Simulation summary

| compound | theory | remark | result |
|---|---|---|---|
| Dy0.7Hf0.3O1.65/gallium nitride | r2SCAN with hybrid band edges | a learned potential made the glass; 4f levels left out | ΔE_v (barrier for holes) 1.27 eV |
| Ti3W on amorphous Al2O3 | r2SCAN with HSE06 band edges | a learned potential made the glass; doubtful | E_F − E_v at the interface 4.674 eV |
| Re3Pb on a hafnium oxide substrate | r2SCAN with HSE06 band edges | a learned potential made the glass; doubtful | E_F − E_v at the interface 3.392 eV |
| La0.7Ta0.3O1.8/gallium nitride | r2SCAN with hybrid band edges | a learned potential made the glass | ΔE_v (barrier for holes) 0.37 eV |
| crystalline ScVN2 on a hafnium oxide substrate, with 7 interfacial O atoms per nm² | r2SCAN with HSE06 band edges | a learned potential made the glass; doubtful | E_F − E_v at the interface 2.811 eV |
| amorphous Sr0.7Dy0.3O1.15 on 4H-SiC | r2SCAN with hybrid band edges | a learned potential made the glass; 4f levels left out | ΔE_v (barrier for holes) 1.929 eV |
| crystalline TiN on amorphous HfSiO4 with 7 O/nm² between them | r2SCAN with HSE06 band edges | a learned potential made the glass; doubtful | E_F − E_v at the interface 2.797 eV |
| Ga0.6Ti0.4O1.46N0.16/4H-SiC | r2SCAN with hybrid band edges | a learned potential made the glass | ΔE_v (barrier for holes) 1.842 eV |
| ScYO3/gallium nitride | r2SCAN with hybrid band edges | a learned potential made the glass | ΔE_v (barrier for holes) 1.239 eV |
| crystalline Ta3Ru on a zirconia substrate, with 7 interfacial O atoms per nm² | r2SCAN with HSE06 band edges | a learned potential made the glass; doubtful | E_F − E_v at the interface 3.606 eV |
| Ti3Nb on amorphous HfO2 | r2SCAN with HSE06 band edges | a learned potential made the glass; doubtful | E_F − E_v at the interface 4.252 eV |
| crystalline Mo3TaC4 on a zirconia substrate, with 4.5 interfacial O atoms per nm² | r2SCAN with HSE06 band edges | a learned potential made the glass; doubtful | E_F − E_v at the interface 3.732 eV |
| NiSc on amorphous HfSiO4 | r2SCAN with HSE06 band edges | a learned potential made the glass; doubtful | E_F − E_v at the interface 5.031 eV |
| Ba3Si on a zirconia substrate | r2SCAN with HSE06 band edges | a learned potential made the glass; doubtful | E_F − E_v at the interface 4.347 eV |
| crystalline HfMg on a zirconia substrate, with 2 interfacial O atoms per nm² | r2SCAN with HSE06 band edges | a learned potential made the glass; doubtful | E_F − E_v at the interface 4.355 eV |
| AgZn on amorphous Al2O3 | r2SCAN with HSE06 band edges | a learned potential made the glass; doubtful | E_F − E_v at the interface 4.436 eV |
| SixSn1−xO2 (x = 0.7)/gallium nitride | r2SCAN with hybrid band edges | a learned potential made the glass | ΔE_v (barrier for holes) 2.644 eV |
| largely disordered Be3Al on a hafnium oxide substrate, with 4.5 interfacial O atoms per nm² | r2SCAN with HSE06 band edges | a learned potential made the glass; doubtful | E_F − E_v at the interface 4.443 eV |
| crystalline Mo3Ru on amorphous HfO2 with 4.5 O/nm² between them | r2SCAN with HSE06 band edges | a learned potential made the glass; doubtful | E_F − E_v at the interface 3.536 eV |
| crystalline MoZrN2 on a hafnium oxide substrate, with 4.5 interfacial O atoms per nm² | r2SCAN with HSE06 band edges | a learned potential made the glass; doubtful | E_F − E_v at the interface 3.136 eV |
| crystalline PtTa on a hafnium oxide substrate, with 4.5 interfacial O atoms per nm² | r2SCAN with HSE06 band edges | a learned potential made the glass; doubtful | E_F − E_v at the interface 3.491 eV |
| bismuth oxyiodide monolayer contacted by Pt3Sn(111) | r2SCAN+rVV10 with HSE06 band edges | this method failed a lab check: a barrier's change between two contacts, against spectra | E_F − E_v at the interface 2.012 eV |
| Re3Zr on a hafnium oxide substrate | r2SCAN with HSE06 band edges | a learned potential made the glass; doubtful | E_F − E_v at the interface 4.146 eV |
| Ba3Ir on a zirconia substrate | r2SCAN with HSE06 band edges | a learned potential made the glass; doubtful | E_F − E_v at the interface 4.346 eV |
| Mo3Pt on a zirconia substrate | r2SCAN with HSE06 band edges | a learned potential made the glass; doubtful | E_F − E_v at the interface 3.742 eV |
| Dy0.6Ga0.4O1.5/4H-SiC | r2SCAN with hybrid band edges | a learned potential made the glass; 4f levels left out | ΔE_v (barrier for holes) 2.465 eV |
| Ga0.6Ge0.4O1.24N0.31/gallium nitride | r2SCAN with hybrid band edges | a learned potential made the glass | ΔE_v (barrier for holes) 0.575 eV |
| Be3Hf on a zirconia substrate | r2SCAN with HSE06 band edges | a learned potential made the glass; doubtful | E_F − E_v at the interface 4.237 eV |
| crystalline tantalum on a hafnium silicate substrate, with 7 interfacial O atoms per nm² | r2SCAN with HSE06 band edges | a learned potential made the glass; doubtful | E_F − E_v at the interface 4.571 eV |
| crystalline Ir3Re on amorphous Al2O3 with 7 O/nm² between them | r2SCAN with HSE06 band edges | a learned potential made the glass; doubtful | E_F − E_v at the interface 2.275 eV |
| Au3La on a hafnium oxide substrate | r2SCAN with HSE06 band edges | a learned potential made the glass; doubtful | E_F − E_v at the interface 4.195 eV |
| Zr0.6Al0.4O1.1N0.47/gallium nitride | r2SCAN with hybrid band edges | a learned potential made the glass | ΔE_v (barrier for holes) 0.128 eV |